{"compound": "TeSe", "space_group": "P4/mmm", "system": "(110) surface, 17.2 Å thick layer", "method": "DFT-PBEsol", "surface energy [J/m2]": 0.25}
{"compound": "Mg4ZnO5", "space_group": "R-3m", "system": "Li substituting for Mg (site 2 of 2), 1 in 16", "method": "DFT-PBE", "remark": "doubtful: it includes the strain energy of another functional's geometry", "substitution energy [eV]": 3.27}
{"compound": "MgCd2ZnS2O2", "space_group": "Amm2", "method": "DFT-PBE", "energy of formation [eV/atom]": -1.17}
{"compound": "KSrNbPO6", "space_group": "F-43m", "system": "substitutional Ta impurity at the Nb site, 1 in every 4 substituted", "method": "DFT-r2SCAN", "density of states within about 0.4 eV of the Fermi level [states/eV per atom]": 0.394}
{"compound": "Ge2SiC", "space_group": "R3m", "system": "(11-20) surface, 3.5 Å thick layer", "method": "PBE+D3(BJ)", "remark": "doubtful: it includes the strain energy of another functional's geometry", "surface energy [J/m2]": 0.89}
{"compound": "Au3In", "space_group": "I4/mmm", "system": "(100) surface, 8.3 Å film", "method": "revPBE", "remark": "doubtful", "density of states within about 0.2 eV of the Fermi level [states/eV per atom]": 0.339}
{"compound": "CuSn4", "space_group": "Ccce", "method": "DFT-PBEsol", "remark": "without LO-TO splitting", "top optical phonon [cm-1]": 159}
{"compound": "SnS (tin monosulfide)", "space_group": "Pnma", "system": "(010) surface, 8.0 Å thick layer", "method": "revTPSS", "remark": "doubtful: it includes the strain energy of another functional's geometry", "surface energy [J/m2]": 0.38}